First-principles data

Calculations on Ti2SiAsTe2 (P-4m2, tetragonal) with rVV10 yield a formation energy per atom of -0.5 eV atom⁻¹.
Calculations on YScZnIn (P-43m, cubic) with DFT-PBEsol yield a formation energy per atom of -0.4 eV atom⁻¹.
With DFT-r2SCAN, we obtain for RbCuF6 (R-3m) (on the lattice of RbAgF6) (remark: doubtful) an electron band mass of 3.60 m_e.
With MACE-MPA-0 (machine-learned potential), we obtain for MoCo4Pt (F-43m, cubic) a longitudinal wave velocity of the polycrystalline aggregate of 5.431 km s⁻¹, a speed of sound (shear waves, polycrystal) of 2.920 km s⁻¹ and a θD from the mean sound velocity of 423.4 K.
Measurements on unstrained NbS2 (2H, P63/mmc) find a band gap of 0 eV (a metal, no gap). With PBEsol+DMFT, we obtain for 2H-niobium disulfide (P63/mmc, hexagonal) (-2% axial strain in the [11-20] direction) a calculated band gap of 0.0 eV.
With DFT-r2SCAN, we obtain for RbCeS2 (R-3m, rhombohedral) (+6.75% shear, axes [11-20] and [0001]) a magnetic moment per atom of 0.2 μB/atom.
With DFT-PBEsol, we obtain for Ru2B3 (P63/mmc, hexagonal) (+3.38% shear, axes [11-20] and [0001]) a calculated band gap of 0.0 eV.
Calculations on TiPt3Al5 (Imm2, orthorhombic) (uniaxial strain ∥ [100]: +3%, transverse dimensions constant) with WC yield an average DOS within approximately ±0.2 eV of the Fermi level of 0.595 states/eV per atom.
In experiments on Kr (solid, Fm-3m) at ambient pressure, the refractive index is 1.367 (at 589 nm, 67 K). With r²SCAN+D3(BJ), we obtain for krypton (Kr) (Fm-3m, cubic) (pressure: 2 GPa) an onset of the high-absorption region (α ≥ 10/μm) of 9.031 eV, an optical reflectance for 589 nm light of 4.695 %, a 589 nm refractive index of 1.553, an extinction coefficient at 589 nm of 0.000, a 193 nm refractive index of 1.683 and an extinction coefficient at 193 nm of 0.000.
With DFT-PBEsol, we obtain for YMnCuAs2 (I-4m2, tetragonal) (at the lattice parameters of YMnCuP2) an average DOS within approximately ±0.2 eV of the Fermi level of 0.562 states/eV per atom, a spin polarization P close to the Fermi level of -38.29 %, a largest local magnetic moment (spin contribution) of 1.534 μ_B, a magnetocrystalline anisotropy K per atom (K > 0 for an easy axis) of -0.011 meV/atom, a K_MCA (> 0 for an easy axis) of -0.126 MJ/m³ and an orbital moment m_orb of the most strongly magnetic element of 0.046 μ_B.
Calculations on Hf3Al5 (Pmmm, orthorhombic) with DFT-r2SCAN yield a cell volume per atom of 18 A^3/atom.
With PET-OMat-S (machine-learned potential), we obtain for Fe13Ge3 (Pm-3m, cubic) (+3% axial strain in the [111] direction) a cell volume per atom of 12 A^3/atom.